{"formula": "ordered MoS1.5Se0.5", "sg": "Pmn2_1", "case": "2D form, 1 ML", "xc": "MACE-MPA-0 (machine-learned potential)", "remark": "doubtful: it includes the strain energy of another functional's geometry", "formation enthalpy [eV per atom]": -0.81}